Computed values

amorphous SiO₂ film surface with an areal OH density of 4.1/nm², benzotriazole adsorbed, 1.45 nm² cell / transition-state theory on HSE06-D3(BJ)//r²SCAN+rVV10 (remark: not checked against measurements; one patch of a glass that a learned potential made; the slab has a lower form) / Arrhenius activation energy of molecular desorption at 250 °C: 1.45 eV / log10 of the first-order rate constant for molecular desorption in s⁻¹ at 150 °C: 1.4 / log10 of the first-order rate constant for molecular desorption in s⁻¹ at 250 °C: 4.8 / log10 of the first-order rate constant for molecular desorption in s⁻¹ at 350 °C: 7.0 / log10 of the first-order rate constant for molecular desorption in s⁻¹ at 450 °C: 8.6